Simulation summary

formula  symmetry  case  method  result
Ga3In3Sb2As4  Cm, monoclinic  -  PBEsol  volume 27.2 A^3/atom
ZrRb2Cl2Br4  C2/m, monoclinic  uniaxial strain ∥ [010]: -2%  DD-RSH-CAM  calculated band gap Eg 5.58 eV